crystal	method	specific resistance [fΩ m²]
Σ11(113) GB in Cu with interstitial S at site 1	LDA (SIESTA, unrelaxed, minimal basis)	2.245
(10-14) grain boundary in ruthenium with sulfur replacing the host atoms at both the open site and the compact site	r2SCAN (CP2K, on a learned potential's structure)	0.7831
2-fold supercell of the Σ5(310) GB in Mo containing S at interstitial position 1	LDA (CP2K, on a learned potential's structure)	0.8828
second configuration of the (21-30) grain boundary in ruthenium	r2SCAN (our DFT code, on a learned potential's structure)	1.038
second configuration of the Mo Σ19(116) GB with a loose-site vacancy and a compressed-site vacancy	r2SCAN (our DFT code, on a learned potential's structure)	0.8223
a Σ5(310) grain boundary in Cu with its tight atom taken out, in a 2-fold cell	r2SCAN (our DFT code, on a learned potential's structure)	0.1642